First-principles data

## zirconium monosulfide (ZrS) (#129)
r2SCAN meta-GGA results
width of the transparency window above the lowest plasmon: 0.00 eV
photon-energy span of the hyperbolic band: 0.00 eV
C*ab: 7
lightness in CIE L*a*b* colour space: 82
CIELAB red–green component: -2
b* value: 6

## MgZr5N6 (C2/m)
r²SCAN+rVV10 results
width of the transparency window above the lowest plasmon: 0.02 eV
photon-energy span of the hyperbolic band: 0.00 eV
C*ab: 52
lightness in CIE L*a*b* colour space: 88
CIELAB red–green component: -9
b* value: 51

## NbMoS4 (#160)
r2SCAN meta-GGA results
width of the transparency window above the lowest plasmon: 0.12 eV
photon-energy span of the hyperbolic band: 0.27 eV
C*ab: 9
lightness in CIE L*a*b* colour space: 66
CIELAB red–green component: 0.00
b* value: -9

## BaCaAg (#14)
r2SCAN meta-GGA results
width of the transparency window above the lowest plasmon: 0.00 eV
photon-energy span of the hyperbolic band: 0.00 eV
C*ab: 11
lightness in CIE L*a*b* colour space: 85
CIELAB red–green component: 0.00
b* value: 11

## YBi12O20 (I23)
r2SCAN meta-GGA results
width of the transparency window above the lowest plasmon: 0.08 eV
photon-energy span of the hyperbolic band: 0.00 eV
C*ab: 5
lightness in CIE L*a*b* colour space: 50
CIELAB red–green component: -1
b* value: -5

## Li4ReO5 (#87)
r2SCAN meta-GGA results
width of the transparency window above the lowest plasmon: 1.18 eV
photon-energy span of the hyperbolic band: 1.34 eV
C*ab: 11
lightness in CIE L*a*b* colour space: 44
CIELAB red–green component: 2
b* value: -11

## half-Heusler MnPtSn
r2SCAN meta-GGA results
width of the transparency window above the lowest plasmon: 0.00 eV
photon-energy span of the hyperbolic band: 0.00 eV
C*ab: 13
lightness in CIE L*a*b* colour space: 63
CIELAB red–green component: -6
b* value: -11

## NaSrB12 (#225)
r2SCAN meta-GGA results
width of the transparency window above the lowest plasmon: 1.21 eV
photon-energy span of the hyperbolic band: 0.00 eV
C*ab: 25
lightness in CIE L*a*b* colour space: 39
CIELAB red–green component: -3
b* value: -25

## YCI (#12)
r2SCAN meta-GGA results
width of the transparency window above the lowest plasmon: 0.35 eV
photon-energy span of the hyperbolic band: 1.82 eV
C*ab: 17
lightness in CIE L*a*b* colour space: 55
CIELAB red–green component: 16
b* value: 5

## Al11S16 (P-4m2)
r2SCAN meta-GGA results
width of the transparency window above the lowest plasmon: 3.40 eV
photon-energy span of the hyperbolic band: 0.00 eV
C*ab: 6
lightness in CIE L*a*b* colour space: 46
CIELAB red–green component: -1
b* value: -6

## Li8In3 (#166)
r²SCAN+rVV10 results
width of the transparency window above the lowest plasmon: 0.00 eV
photon-energy span of the hyperbolic band: 0.00 eV
C*ab: 40
lightness in CIE L*a*b* colour space: 82
CIELAB red–green component: 16
b* value: 36

## Ho3InN (Pm-3m)
r2SCAN meta-GGA results
width of the transparency window above the lowest plasmon: 0.38 eV
photon-energy span of the hyperbolic band: 0.00 eV
C*ab: 6
lightness in CIE L*a*b* colour space: 79
CIELAB red–green component: -2
b* value: 6